Calculated properties

Q: What does HISS give for a Si vacancy near the SiO2/4H-SiC(1-100) interface (depth 1.1 Å on the 4H-SiC side of interface 2, 3C+1O coordination) (remark: one site in one model; one charge is only metastable; includes a wider rearrangement of the stack; its rebonding leaves an atom further out short of a bond; not converged with the cell's size; the same calculation in HSE06 missed its lab check)?
A: The thermodynamic transition level ε(-3/-4) relative to the 4H-SiC valence band maximum is 4.32 eV.